Computed values

crystal & space group & system & method & calculated direct gap E$_{g}$,dir [eV] & lab value \\
\hline
3R-MoSe2 & R3m & -1.5% biaxial strain in the (0001) plane & LDA (VWN) & 1.611 & unstrained MoSe2 (2H, P63/mmc): smallest direct gap 1.69 eV (single crystal, 77 K, A exciton series limit, E perpendicular to c, exciton absorption series) \\